Task: estimate the r2SCAN on r2SCAN+rVV10 geometries result for a surface O atom (bonded to Si, and to Si of the adsorbate; 0.1 Å above the adsorbate-free surface's top heavy atom) beside the adsorbed product of the step O-SiH2(NEt2)* + H → O-SiH2* + HNEt2 (earlier: SiH2(NEt2)2 binds at O-H and loses NEt2 as HNEt2) on OH-terminated α-cristobalite SiO₂(101) bearing 4.9 single Si–OH groups per square nanometer (surface coverage 0.61 nm⁻²) (remark: the product may have lower forms).
Answer: ground-state Bader charge of O -1.63 e and final-state partial charge on O from Bader analysis, including the charge of the core hole -0.92 e

Task: estimate the r2SCAN result for Al on Hf's site in monoclinic HfO2 (P21/c) (charge -1).
Answer: O Bader charge (mean of 3 atoms, 1.9 Å from defect centre) -1.39 e, O Bader charge (mean of 3 atoms, 2.1 Å from defect centre) -1.42 e, Bader partial charge q on one oxygen atom lying 2.8 Å from the defect center -1.31 e, Bader partial charge q on one hafnium atom lying 3.1 Å from the defect center 2.64 e, Bader partial charge q on one hafnium atom lying 3.3 Å from the defect center 2.64 e and Hf Bader charge (mean of 2 atoms, 3.4 Å from defect centre) 2.65 e

Task: estimate the r2SCAN on r2SCAN+rVV10 geometries result for an O atom (bonded to C; one of 3 alike) of intact adsorbed W(CO)6 on bare α-Al2O3(0001) (coverage 0.73 per nm²) (remark: less sure, as electrons probably drifted into a level that the hole pulls down).
Answer: final-state partial charge on O from Bader analysis, including the charge of the core hole -0.66 e and number of electrons gained by the adsorbate on core-hole formation from Bader analysis, which overestimates the charge transfer 0.24